DFT results

According to r²SCAN+rVV10, rutile TiO2 codoped with 4 Ga_Ti and 4 Sb_Ti per 8 f.u. (most stable ordering identified (P-421m), optimized at zero stress) (remark: not checked against measurements) has an ECoN(Sb) of 6, a maximum atomic displacement of Sb relative to its ideal position of 0.05 angstrom and a maximum atomic displacement of O relative to its ideal position of 0.02 angstrom.

According to r²SCAN+rVV10, rutile TiO2 codoped with 1 Ga_Ti and 1 Sb_Ti per 8 f.u. (lowest-energy configuration found, zero stress, space group Imm2) (remark: not checked against measurements) has an ECoN(Sb) of 6, a maximum atomic displacement of Sb relative to its ideal position of 0.00 angstrom, an average length of the bonds to gallium of 1.981 angstrom, a minimum first-shell bond length R_min of Ga of 1.972 angstrom, an ECoN(Ga) of 6 and a maximum atomic displacement of Ga relative to its ideal position of 0.02 angstrom.

According to r²SCAN+rVV10, rutile TiO2 codoped with 4 Al_Ti and 4 Sb_Ti per 8 f.u. (most stable ordering identified (P-421m), optimized at zero stress) (remark: not checked against measurements) has an ECoN(Sb) of 6, a maximum atomic displacement of Sb relative to its ideal position of 0.08 angstrom and a maximum atomic displacement of O relative to its ideal position of 0.06 angstrom.

At the r²SCAN+rVV10 level, antimony-doped Hf0.5Zr0.5O2, antipolar orthorhombic phase (Pbca), 12.5% of cation sites doped, 3.12% of oxygen sites vacant as compensation (stress-free, Hf14Zr14Sb4O62 SQS supercell, one configuration) shows an ECN of Sb of 4.8, an average bond distance of Sb to its bonded neighbors of 2.160 angstrom, an ECN of Hf of 6.6, an average bond distance of Hf to its bonded neighbors of 2.128 angstrom, an ECN of Zr of 6.7 and an average bond distance of Zr to its bonded neighbors of 2.146 angstrom.

According to r²SCAN+rVV10, antimony-doped HfO2, antipolar orthorhombic phase (Pbca), 18.8% of cation sites doped, 4.69% of oxygen sites vacant as compensation (stress-free, Hf26Sb6O61 SQS supercell, one configuration) (remark: a more distorted form of the stress-free antipolar phase is lower) has an ECN of Sb of 4.6, an average bond distance of Sb to its bonded neighbors of 2.148 angstrom, an ECN of Hf of 6.6, an average bond distance of Hf to its bonded neighbors of 2.131 angstrom, an ECN of O of 3.3 and an average bond distance of O to its bonded neighbors of 2.131 angstrom.

According to r²SCAN+rVV10, antimony-doped tetragonal ZrO2 (space group P42/nmc) with Sb on 18.8% of its cation sites and compensating vacancies on 4.69% of its O sites (stress-free, Zr26Sb6O61 SQS supercell, one configuration) (remark: the tetragonal cell is distorted, and is tetragonal only on average) has an ECN of Sb of 3.8, an average bond distance of Sb to its bonded neighbors of 2.086 angstrom, an ECN of Zr of 6.4, an average bond distance of Zr to its bonded neighbors of 2.142 angstrom, an ECN of O of 3.1 and an average bond distance of O to its bonded neighbors of 2.137 angstrom.